Calculated properties

[r2SCAN meta-GGA] V6Si5 in Ibam, (170) surface: E_vac − E_F = 4.3 eV
[r2SCAN meta-GGA] ordered Hf0.25Ti0.75C in R-3m: shear modulus = 189 GPa, elastic modulus = 455 GPa